Within r2SCAN+rVV10, a gain peak (mostly the O-H stretch of hydrogen-bonded OH bonded to Hf and Si) in the infrared difference spectrum (after less before, reacting groups only, field normal to the surface, 20 cm-1 line width) of the step O-HfCl3* + H2O2 → O-HfCl2(OOH)* + HCl (earlier: HfCl4 binds at O-H and loses Cl as HCl) on hydroxylated α-cristobalite SiO2(101) (single silanols, 4.9 OH/nm²) (cell area 1.6 nm²) (remark: such values missed their lab check in r2SCAN+rVV10; the product may have lower forms) is found to have a harm. freq. of 3496 cm⁻¹.
An aluminum-site vacancy neighboring nitrogen incorporated on the oxygen sublattice in θ-Al2O3 (C2/m, monoclinic) (charge +4, at a 3-fold site of O, Cs symmetry, local vibrational mode: the 2nd highest of 3) was studied in PBEsol at r2SCAN's lattice (remark: its lab check passed, but had no case like this; the structure may be metastable in r2SCAN), where its harmonic wavenumber for a supercell of 100 lattice sites with single-k-point sampling equals 1401 cm⁻¹.